{"formula": "shorted metal-ferroelectric-metal structure of Pca2_1 Hf0.5Zr0.5O2(001) with Ti-terminated TiN(111) as top and bottom electrodes", "case": "8 cation planes thick, ordered alloy, rock-salt TiN strained to fit the film, abrupt single-domain model, polarization counted from cubic fluorite, with W in place of the metal of the electrode's first plane at its top interface, polarized away from the top interface, at the interface that the polarization points toward", "xc": "r2SCAN+rVV10", "remark": "not checked against measurements; the film became distorted at an interface; the film reconstructed here", "areal density of contacts from the film's O to the electrode's Ti [per nm²]": 22.7, "shortest length of contacts from the film's O to the electrode's Ti [Å]": 2.09, "mean length of contacts from the film's O to the electrode's Ti [Å]": 2.18, "areal density of contacts from the film's Hf to the electrode's Ti [per nm²]": 12.6, "shortest length of contacts from the film's Hf to the electrode's Ti [Å]": 2.87, "mean length of contacts from the film's Hf to the electrode's Ti [Å]": 3.28}